Calculations on monoclinic Hg<sub>3</sub>Cd<sub>3</sub>SSe<sub>5</sub> in Cm with BLYP+D3 yield a theoretical band gap of 0.00 eV. With rVV10, we obtain for monoclinic C<sub>4</sub>H<sub>9</sub>N<sub>7</sub> in P2<sub>1</sub>/m (remark: doubtful) an electron effective mass of 2.14 electron masses. Calculations on tetragonal Nb-Ir-Pd compound Nb<sub>5</sub>Ir<sub>4</sub>Pd in P4/mmm (+2% axial strain in the [001] direction) with DFT-r2SCAN yield a density of states within about 0.2 eV of the Fermi level of 0.807 states/eV per atom, an energy relative to the unstrained cell of 6.033 meV/atom and a uniaxial stress, positive in tension of 6.365 GPa. With PBEsol+DMFT, we obtain for orthorhombic V<sub>2</sub>Ru<sub>2</sub>CN<sub>3</sub> in Cmmm a theoretical band gap of 0.00 eV.